According to transition-state theory on HSE06-D3(BJ)//r2SCAN+rVV10, the reaction Ru(tmm)(CO)3 → RuC7H6O3* (in which its C bonds to the surface's O; Ru(tmm)(CO)3 = tricarbonyl(trimethylenemethane)ruthenium) on amorphous Al2O3 with no terminating surface groups (1.11 nm² cell, gas at 10 Pa) (remark: r2SCAN+rVV10 missed its lab check on sticking probabilities; one patch of a glass that a learned potential made; the adsorbed molecule has a nearly broken bond; with estimated vibrations) has a log10 of the surface reaction rate constant relative to the adsorbed state, k in s⁻¹, T = 250 °C of 6.3.

At the transition-state theory on optB88-vdW//r2SCAN+rVV10 level, the reaction O-[C3H9Si]* + Hf(NMe2)4 → O-Hf(NMe2)3* + [C3H9Si]NMe2 (Hf(NMe2)4 = tetrakis(dimethylamido)hafnium) at a full inhibitor layer of (dimethylamino)trimethylsilane (bound by SiMe3(NMe2) + H* → SiC3H9* + C2H7N; 2.5 per nm²), less one molecule per cell, on a-Si2N2O with NH2, OH and NH surface densities of 1.7, 3.4 and 3.4 nm⁻² (1.18 nm² cell, gas at 10 Pa) (remark: not checked against measurements; from a constrained structure, not a true saddle; its edge-sharing tetrahedra may be unusually reactive; one patch of a glass that a learned potential made; the slab has a lower form; with estimated vibrations) shows a log10 of the surface reaction rate constant relative to the adsorbed state, k in s⁻¹, T = 250 °C of -16.4.

According to transition-state theory on optB88-vdW//r2SCAN+rVV10, the reaction [C4H9S]* + Ru(PhEt)(Et-chd) → [C4H9S]Ru(PhEt)* + Et-chd (Ru(PhEt)(Et-chd) = (1-ethyl-1,4-cyclohexadiene)(ethylbenzene)ruthenium) at a full inhibitor layer of butanethiol (bound by BuSH → C4H9S* + ½ H2; 6.1 per nm²) on pristine Cu(111) (1.48 nm² cell, gas at 10 Pa) (remark: not checked against measurements; from a constrained structure, not a true saddle; its electronic state is in doubt; with estimated vibrations) has a log10 of the surface reaction rate constant relative to the adsorbed state, k in s⁻¹, T = 250 °C of -59.0.

According to transition-state theory on optB88-vdW//r2SCAN+rVV10, the reaction O-[C5H10F3Si]* + HfCl4 → O-HfCl3* + [C5H10F3Si]Cl at a full inhibitor layer of (dimethylamino)dimethyl(3,3,3-trifluoropropyl)silane (bound by SiMe2(C2H4CF3)(NMe2) + H* → SiC5H10F3* + C2H7N; 2.1 per nm²) on a-SiO2 (4.1 OH/nm²) (1.45 nm² cell, gas at 10 Pa) (remark: not checked against measurements; one patch of a glass that a learned potential made; the slab has a lower form; with estimated vibrations) has a log10 of the surface reaction rate constant relative to the adsorbed state, k in s⁻¹, T = 250 °C of -7.5.

At the transition-state theory on HSE06-D3(BJ)//r2SCAN+rVV10 level, the reaction [C6H6N]* + Ru(EtCp)2 → EtCp* + [C6H6N]Ru(EtCp) (Ru(EtCp)2 = bis(ethylcyclopentadienyl)ruthenium) at a full inhibitor layer of aniline (bound by aniline + OH* → C6H6N* + H2O; 4.6 per nm²), less one molecule per cell, on hydroxylated m-HfO2(-111) (2.3 terminal OH/nm², 2.3 bridging OH/nm²) (1.31 nm² cell, gas at 10 Pa) (remark: not checked against measurements; from a constrained structure, not a true saddle; with estimated vibrations) shows a log10 of the surface reaction rate constant relative to the adsorbed state, k in s⁻¹, T = 250 °C of -48.9.

At the transition-state theory on rev-vdW-DF2//r2SCAN+rVV10 level, the reaction [C6H6N]* + Ru(EtCp)2 → EtCp* + [C6H6N]Ru(EtCp) (Ru(EtCp)2 = bis(ethylcyclopentadienyl)ruthenium) at a full inhibitor layer of aniline (bound by aniline → C6H6N* + ½ H2; 3.5 per nm²), less one molecule per cell, on W(110) with a (2×1) overlayer of 0.5 ML O in threefold hollow sites (1.70 nm² cell, gas at 10 Pa) (remark: not checked against measurements; a lower path may exist; an inhibitor lifts off the surface, over an unknown barrier; from a constrained structure, not a true saddle; with estimated vibrations) shows a log10 of the surface reaction rate constant relative to the adsorbed state, k in s⁻¹, T = 250 °C of -20.5.

At the transition-state theory on optB88-vdW//r2SCAN+rVV10 level, the reaction Si2Cl6 → SiCl3* + SiCl3* at a full inhibitor layer of aniline (bound by aniline → C6H6N* + ½ H2; 4.5 per nm²) on bare TiN(100) (1.78 nm² cell, gas at 10 Pa) (remark: not checked against measurements; a higher saddle may lie on the way; its electronic state is in doubt; other bonds change too; the inhibitors move aside, over an unknown barrier; with estimated vibrations) shows a log10 of the surface reaction rate constant relative to the adsorbed state, k in s⁻¹, T = 400 °C of -9.5.

According to transition-state theory on rev-vdW-DF2//r2SCAN+rVV10, the reaction MoF6 → MoF5* + F* at a full inhibitor layer of butanal (bound by butanal → C4H7O* + ½ H2; 5.9 per nm²), less one molecule per cell, on pristine Mo(110) (1.54 nm² cell, gas at 10 Pa) (remark: not checked against measurements; from a constrained structure, not a true saddle; other bonds change too; the adsorbed precursor is ionized, so this holds only at about one per cell; the inhibitors move aside, over an unknown barrier; the top may be a constrained point on the way into the layer; with estimated vibrations) has a log10 of the surface reaction rate constant relative to the adsorbed state, k in s⁻¹, T = 400 °C of 7.0.